NaAlSiO4 (space group I-4), on the lattice of AgAlSiO4
functional: HSEsol
theoretical band gap: 6.67 eV

CdSe$_{2}$Te (space group No. 12)
functional: optB88-vdW
theoretical band gap: 0.00 eV

scandium indium nitride (Sc$_{4}$In$_{3}$N$_{7}$) (space group No. 107)
functional: DFT (PBEsol)
theoretical band gap: 0.17 eV

intermetallic NbNi$_{7}$ (space group No. 225)
functional: DFT (r2SCAN)
theoretical band gap: 0.00 eV

cesium lanthanum lead fluoride (CsLaPbF$_{6}$) (space group No. 159), P3-ordered, unlike-pair fraction 100%
functional: CAM-B3LYP
theoretical band gap: 9.81 eV

Mo$_{2}$Se$_{2}$Te$_{4}$W (space group No. 156)
functional: hybrid DFT (HSE06)
theoretical band gap: 0.92 eV

BaCs$_{2}$Ge$_{2}$Te$_{4}$ (space group No. 12), in the Cs$_{2}$BaSn$_{2}$Te$_{4}$ lattice
functional: hybrid DFT (HSE06)
theoretical band gap: 0.98 eV

ordered Ge$_{2.5}$Si$_{1.5}$C$_{3}$ (space group No. 8), +2% biaxial (001) strain at constant perpendicular cell length
functional: GFN1-xTB (tight binding)
theoretical band gap: 0.00 eV

wurtzite BeO (space group P63mc), +5.4% shear strain between [11-20] and [1-100]
functional: DSH
theoretical band gap: 11.33 eV
lab value: unstrained BeO (P63mc): band gap = 10.6 eV

hcp elemental iron, uniaxial strain ε = +1% along [1$\bar{1}$00]
functional: hybrid DFT (HSE06)
theoretical band gap: 0.00 eV
lab value: unstrained Fe (phase not stated): band gap = 0 eV (a metal, no gap)

intermetallic Ti$_{3}$Cr$_{2}$ (space group No. 166)
functional: SOGGA11
theoretical band gap: 0.00 eV

CuAu-ordered silver indium disulfide
functional: hybrid DFT (HSE06)
theoretical band gap: 1.32 eV
lab value: AgInS2 (chalcopyrite, I-42d): band gap = 1.87 eV (direct)

titanium tantalum oxide (TiTaO$_{4}$) (space group No. 13)
functional: hybrid DFT (HSE06)
remark: doubtful
theoretical band gap: 1.59 eV

palladium platinum germanide (Pd$_{3}$Pt$_{3}$Ge$_{8}$) (space group No. 10)
functional: DFT (PBEsol)
theoretical band gap: 0.00 eV

ordered HgSe$_{0.375}$Te$_{0.625}$ (space group No. 156)
functional: optB88-vdW
theoretical band gap: 0.00 eV

silver cadmium aluminum telluride (AgCdAlTe$_{3}$) (space group No. 8), biaxially strained by +1.6% in the (001) plane
functional: DD-PBE0
theoretical band gap: 0.99 eV